BaSr2In2Sb4 (C2/m) by r²SCAN+rVV10 => solar absorptance at zero transmittance 57 %, T_vis of a 10 nm film 33 %, bandwidth of hyperbolic dispersion 0.00 eV, ⟨ε2^inter⟩ (800–2500 nm) 11
Ru2NbAl (Fm-3m) by r²SCAN => solar absorptance at zero transmittance 46 %, T_vis of a 10 nm film 13 %, ⟨ε2^inter⟩ (800–2500 nm) 11
CaEuTe2 (R-3m) by r²SCAN+rVV10 => solar absorptance at zero transmittance 78 %, T_vis of a 10 nm film 81 %, bandwidth of hyperbolic dispersion 0.00 eV, ⟨ε2^inter⟩ (800–2500 nm) 2.1
ordered LaPdAs0.5P0.5 (P-6m2) by r²SCAN => solar absorptance at zero transmittance 55 %, T_vis of a 10 nm film 27 %, bandwidth of hyperbolic dispersion 0.00 eV, ⟨ε2^inter⟩ (800–2500 nm) 4.7
Ag6SnTe4 (Fmm2) by r²SCAN+rVV10 => solar absorptance at zero transmittance 56 %, T_vis of a 10 nm film 25 %, bandwidth of hyperbolic dispersion 0.00 eV, ⟨ε2^inter⟩ (800–2500 nm) 5.6
sulphotsumoite (Bi3Te2S) by r²SCAN+rVV10 => solar absorptance at zero transmittance 47 %, T_vis of a 10 nm film 11 %, bandwidth of hyperbolic dispersion 0.00 eV, ⟨ε2^inter⟩ (800–2500 nm) 12
NaLiBaSn (F-43m) by r²SCAN => solar absorptance at zero transmittance 57 %, T_vis of a 10 nm film 35 %, ⟨ε2^inter⟩ (800–2500 nm) 15
TiRuSi (Pnma) by r²SCAN => solar absorptance at zero transmittance 45 %, T_vis of a 10 nm film 17 %, bandwidth of hyperbolic dispersion 0.00 eV, ⟨ε2^inter⟩ (800–2500 nm) 33
Ba2ZnGe2 (C2/m) by r²SCAN => solar absorptance at zero transmittance 51 %, T_vis of a 10 nm film 20 %, bandwidth of hyperbolic dispersion 0.00 eV, ⟨ε2^inter⟩ (800–2500 nm) 13
RuGe2 (C2/m) by r²SCAN => solar absorptance at zero transmittance 52 %, T_vis of a 10 nm film 20 %, bandwidth of hyperbolic dispersion 0.00 eV, ⟨ε2^inter⟩ (800–2500 nm) 9.3
Hf2TiNi2Pd2P4 (Pm) by r²SCAN => solar absorptance at zero transmittance 48 %, T_vis of a 10 nm film 23 %, bandwidth of hyperbolic dispersion 0.00 eV, ⟨ε2^inter⟩ (800–2500 nm) 27
Hf2TiInB (P4/mmm) by r²SCAN => solar absorptance at zero transmittance 52 %, T_vis of a 10 nm film 19 %, bandwidth of hyperbolic dispersion 0.00 eV, ⟨ε2^inter⟩ (800–2500 nm) 17
Zr2TiNi4P4 (Pm) by r²SCAN => solar absorptance at zero transmittance 48 %, T_vis of a 10 nm film 23 %, bandwidth of hyperbolic dispersion 0.00 eV, ⟨ε2^inter⟩ (800–2500 nm) 31
MgNbNiIr (F-43m) by r²SCAN => solar absorptance at zero transmittance 44 %, T_vis of a 10 nm film 20 %, ⟨ε2^inter⟩ (800–2500 nm) 49
MoNiP8 (P-31c) by r²SCAN => solar absorptance at zero transmittance 48 %, T_vis of a 10 nm film 21 %, bandwidth of hyperbolic dispersion 0.00 eV, ⟨ε2^inter⟩ (800–2500 nm) 28
V3Sn (Pm-3n) by r²SCAN => solar absorptance at zero transmittance 44 %, T_vis of a 10 nm film 17 %, ⟨ε2^inter⟩ (800–2500 nm) 39
InN (F-43m) by r²SCAN => solar absorptance at zero transmittance 78 %, T_vis of a 10 nm film 71 %, ⟨ε2^inter⟩ (800–2500 nm) 3.2
ScTaP2 (R3m) by r²SCAN => solar absorptance at zero transmittance 50 %, T_vis of a 10 nm film 25 %, bandwidth of hyperbolic dispersion 0.00 eV, ⟨ε2^inter⟩ (800–2500 nm) 19
ordered ZrAsTe0.5Se0.5 (Imm2) by r²SCAN => solar absorptance at zero transmittance 53 %, T_vis of a 10 nm film 31 %, bandwidth of hyperbolic dispersion 0.00 eV, ⟨ε2^inter⟩ (800–2500 nm) 24
Sb2Se (P-3m1) by r²SCAN+rVV10 => solar absorptance at zero transmittance 43 %, T_vis of a 10 nm film 11 %, bandwidth of hyperbolic dispersion 0.00 eV, ⟨ε2^inter⟩ (800–2500 nm) 24
Ag5AuSe4 (C2/m) by r²SCAN => solar absorptance at zero transmittance 57 %, T_vis of a 10 nm film 47 %, bandwidth of hyperbolic dispersion 0.00 eV, ⟨ε2^inter⟩ (800–2500 nm) 21
CaAg2TeS4 (Imma) by r²SCAN => solar absorptance at zero transmittance 53 %, T_vis of a 10 nm film 23 %, bandwidth of hyperbolic dispersion 0.00 eV, ⟨ε2^inter⟩ (800–2500 nm) 11
MgGeP (P-3m1) by r²SCAN => solar absorptance at zero transmittance 68 %, T_vis of a 10 nm film 61 %, bandwidth of hyperbolic dispersion 0.00 eV, ⟨ε2^inter⟩ (800–2500 nm) 5.5
carbon (C) (R-3m) by r²SCAN+rVV10 => solar absorptance at zero transmittance 74 %, T_vis of a 10 nm film 58 %, bandwidth of hyperbolic dispersion 0.00 eV, ⟨ε2^inter⟩ (800–2500 nm) 9.6
ZnInSb (Pnma) by r²SCAN+rVV10 => solar absorptance at zero transmittance 32 %, T_vis of a 10 nm film 6 %, bandwidth of hyperbolic dispersion 0.00 eV, ⟨ε2^inter⟩ (800–2500 nm) 46
HgSnAs2 (I-42d) by r²SCAN+rVV10 => solar absorptance at zero transmittance 58 %, T_vis of a 10 nm film 38 %, bandwidth of hyperbolic dispersion 0.00 eV, ⟨ε2^inter⟩ (800–2500 nm) 10
Sc3ZnO (P63/m) by r²SCAN => solar absorptance at zero transmittance 50 %, T_vis of a 10 nm film 29 %, bandwidth of hyperbolic dispersion 0.00 eV, ⟨ε2^inter⟩ (800–2500 nm) 29
zinc-blende indium monobismuthide by r²SCAN+rVV10 => solar absorptance at zero transmittance 55 %, T_vis of a 10 nm film 37 %, ⟨ε2^inter⟩ (800–2500 nm) 17
Ca6Pb2N (Fm-3m) by r²SCAN => solar absorptance at zero transmittance 57 %, T_vis of a 10 nm film 24 %, ⟨ε2^inter⟩ (800–2500 nm) 6.7
TaRuAu (I4mm) by r²SCAN => solar absorptance at zero transmittance 45 %, T_vis of a 10 nm film 11 %, bandwidth of hyperbolic dispersion 0.00 eV, ⟨ε2^inter⟩ (800–2500 nm) 25
LaAsSe (Pnma) by r²SCAN+rVV10 => solar absorptance at zero transmittance 63 %, T_vis of a 10 nm film 42 %, bandwidth of hyperbolic dispersion 0.00 eV, ⟨ε2^inter⟩ (800–2500 nm) 7.7
Na3Sr2YbBi3 (Amm2) by r²SCAN+rVV10 => solar absorptance at zero transmittance 64 %, T_vis of a 10 nm film 34 %, bandwidth of hyperbolic dispersion 0.00 eV, ⟨ε2^inter⟩ (800–2500 nm) 2.0